{"compound": "Zr3NO", "space_group": "R-3", "method": "MACE-MPA-0 (machine-learned potential)", "minimum optical phonon frequency ω_min at the Γ point (imaginary modes negative) [cm^-1]": 129.6}
{"compound": "Cd2Co5Fe", "space_group": "I4/mmm", "method": "MACE-MPA-0 (machine-learned potential)", "minimum optical phonon frequency ω_min at the Γ point (imaginary modes negative) [cm^-1]": 90.58}
{"compound": "La4ZnAg2In", "space_group": "R-3m", "method": "PET-MAD-S 1.6 (machine-learned potential)", "minimum optical phonon frequency ω_min at the Γ point (imaginary modes negative) [cm^-1]": 42.84}
{"compound": "CeCoNiAs2", "space_group": "P4/nmm", "method": "MACE-MPA-0 (machine-learned potential)", "minimum optical phonon frequency ω_min at the Γ point (imaginary modes negative) [cm^-1]": -43.33}